Calculations on LiW2N4H3 (space group P3m1) with HSE06 hybrid DFT yield a computed band gap of 1.40 eV.

With r2SCAN meta-GGA, we obtain for BaPtBr4 (space group I4/mcm, tetragonal) a field gradient Vzz at Br of 40.61 10²¹ V/m², an asymmetry η of the gradient at Br of 0.41, a quadrupole resonance frequency of ⁷⁹Br of 155.8 MHz and a quadrupole coupling of ⁷⁹Br of 303.1 MHz.

With r2SCAN+rVV10, we obtain for YCuSe2 (space group P3m1) a formation energy of -1.42 eV/atom.

Calculations on chalcopyrite ZnGeP2 (space group I-42d) with r2SCAN+rVV10 yield a density of 4.21 g/cm³, an energy above competing phases of -46 meV/atom and a cohesive energy of 3.49 eV/atom. In the lab, ZnGeP2 (I-42d) shows a density of 4.04 g/cm³ (chalcopyrite, 298 K).